First-principles data

crystal, symmetry, functional, modulus of elasticity in shear [GPa], Young modulus [GPa]
Ca2GeO4, "P-3m1, trigonal", r2SCAN meta-GGA, 45, 116